First-principles data

According to HSE06 ΔSCF on r2SCAN+rVV10 geometries, a surface Hf atom (bonded to 5 O, and to I of the adsorbate; 0.8 Å below the adsorbate-free surface's top heavy atom) beside reacted TiI4 (split into I3Ti (on Hf and O) and I (on Hf)) on clean monoclinic HfO₂(1̄11) slab (coverage = 0.76/nm2) (remark: its lab check passed, but had no case like this; other products may be lower; less sure for a transition metal in a compound) has a Hf 4f7/2 BE shift from the substrate signal of -0.14 eV.